First-principles data

Formula, Space group, Theory, Remark, Magnetization M [μB/atom]
CuSiO2F2, "P21/m, no. 11", r²SCAN+rVV10, the magnetic order is undecided, 0.2
PtRb2, "Fm-3m, no. 225", r2SCAN, -, 0.0
YLiSiO4, "I-4, no. 82", HSE06, -, 0.0
PaTlS3, "Pnma, no. 62", r²SCAN+rVV10, -, 0.0
NbTiRb2Se6, "Cm, no. 8", r²SCAN+rVV10, -, 0.0
NbCs3Te4, "Cmc21, no. 36", PBE, -, 0.0
Ni2NaS2, "I4/mmm, no. 139", r2SCAN, -, 0.0
Ba2AuAs, P21/m, r2SCAN, -, 0.0
ZnNa2H4, "Cmcm, no. 63", r2SCAN, -, 0.0
K2TeI6, Fm-3m, r²SCAN+rVV10, -, 0.0
CrV2BC2, "Cmcm, no. 63", r2SCAN, -, 0.0
Sn2NiCsO6, "C2/m, no. 12", r2SCAN, the magnetic order is undecided, 0.1
Os3CoHf3Si2, "P-62m, no. 189", r2SCAN, -, 0.0
TlCr(SeO4)2, P-3, r²SCAN+rVV10, -, 0.0
AlPbB2O5F, "Pmn21, no. 31", PBE, -, 0.0
CrPtO4, "Cmmm, no. 65", r²SCAN+U, -, 0.3
MgZn2-type Ni3W2Si, -, PBE, -, 0.0
ThNi8BeSi4, I4/mcm, r2SCAN, -, 0.0
BaRb2Po2, "P-3m1, no. 164", r2SCAN, -, 0.0
PtRe3Hf9Si, "P63/mmc, no. 194", LDA, -, 0.0
NiNaRb2Cl6, "Fm-3m, no. 225", r²SCAN+rVV10, -, 0.1
AgSe2O5, "C2/c, no. 15", PBE+D3, the magnetic order is undecided, 0.0
Hg2AsCl2, "C2/m, no. 12", r²SCAN+rVV10, -, 0.0
TiLa2O5, "Pnma, no. 62", r2SCAN, -, 0.0